DFT results

Al3BP4 (Cm, no. 8) | PBE | mass per unit volume 2.428 g/cm^3 | average distance from each atom to its closest neighbor 2.192 Å | cell parameter a 13.85 Å | lattice constant b 3.699 Å | unit-cell parameter c 6.481 Å | lattice parameter β (conventional cell) 117.3 deg